{"formula": "Ru5Zr2MgSi2", "sg": "No. 127", "xc": "r²SCAN", "reflectivity at 450 nm [%]": 51, "reflectivity at 550 nm [%]": 52, "reflectivity at 633 nm [%]": 51, "reflectivity at 650 nm [%]": 51}
{"formula": "AlCu2Pt6", "sg": "No. 136", "xc": "r²SCAN", "reflectivity at 450 nm [%]": 61, "reflectivity at 550 nm [%]": 66, "reflectivity at 633 nm [%]": 69, "reflectivity at 650 nm [%]": 70}
{"formula": "ZnRhCa", "sg": "No. 74", "xc": "r²SCAN", "reflectivity at 450 nm [%]": 48, "reflectivity at 550 nm [%]": 56, "reflectivity at 633 nm [%]": 59, "reflectivity at 650 nm [%]": 60}
{"formula": "MgIr2Al", "sg": "P4/mmm", "xc": "r²SCAN", "reflectivity at 450 nm [%]": 46, "reflectivity at 550 nm [%]": 46, "reflectivity at 633 nm [%]": 42, "reflectivity at 650 nm [%]": 41}
{"formula": "Ti4GeSbN2", "sg": "No. 187", "xc": "r²SCAN", "reflectivity at 450 nm [%]": 52, "reflectivity at 550 nm [%]": 55, "reflectivity at 633 nm [%]": 54, "reflectivity at 650 nm [%]": 55}
{"formula": "Ga2RhFe", "sg": "No. 123", "xc": "r²SCAN", "reflectivity at 450 nm [%]": 48, "reflectivity at 550 nm [%]": 50, "reflectivity at 633 nm [%]": 54, "reflectivity at 650 nm [%]": 55}
{"formula": "IrNiO4", "sg": "No. 109", "xc": "r²SCAN+U", "reflectivity at 450 nm [%]": 34, "reflectivity at 550 nm [%]": 41, "reflectivity at 633 nm [%]": 43, "reflectivity at 650 nm [%]": 45}
{"formula": "Sr4S3", "sg": "No. 166", "xc": "r²SCAN+rVV10", "reflectivity at 450 nm [%]": 8, "reflectivity at 550 nm [%]": 13, "reflectivity at 633 nm [%]": 10, "reflectivity at 650 nm [%]": 9}
{"formula": "Y3Ru2Ga9", "sg": "Immm", "xc": "r²SCAN", "reflectivity at 450 nm [%]": 52, "reflectivity at 550 nm [%]": 55, "reflectivity at 633 nm [%]": 55, "reflectivity at 650 nm [%]": 54}
{"formula": "InAgRuLa2", "sg": "No. 11", "xc": "r²SCAN", "reflectivity at 450 nm [%]": 53, "reflectivity at 550 nm [%]": 54, "reflectivity at 633 nm [%]": 56, "reflectivity at 650 nm [%]": 56}
{"formula": "Ag2Au6Zn3", "sg": "C2/m", "xc": "r²SCAN", "reflectivity at 450 nm [%]": 59, "reflectivity at 550 nm [%]": 77, "reflectivity at 633 nm [%]": 86, "reflectivity at 650 nm [%]": 87}
{"formula": "NdSe2", "sg": "P4/nmm", "xc": "r²SCAN", "reflectivity at 450 nm [%]": 20, "reflectivity at 550 nm [%]": 21, "reflectivity at 633 nm [%]": 44, "reflectivity at 650 nm [%]": 48}